{"compound": "La₃NbO₇", "space_group": "Pnma", "method": "DFT-r2SCAN", "ΔE_f [eV atom⁻¹]": -3.58}
{"compound": "In₅N₃As₂", "space_group": "R3m", "method": "DFT-PBEsol", "ΔE_f [eV atom⁻¹]": 0.11}